When 1-hexene adsorbed on bare TiN(100) (1.16 nm² cell) is calculated with r2SCAN+rVV10 (remark: crowded by its periodic images), the nearest-neighbor distance from the molecule's C to surface Ti is 2.77 Å and the Bader charge of the adsorbate is -0.10 e.